Calculated properties

crystal  symmetry  case  functional  calculated band gap [eV]
orthorhombic RaAg2SiS4  I222, no. 23  same cell size and shape as RaAg2SiSe4  DFT (PBEsol)  0.92
monoclinic C14H4S12  P2_1, no. 4  [100] axis strained uniaxially by -0.8%  GW (G0W0 from r2SCAN)  2.98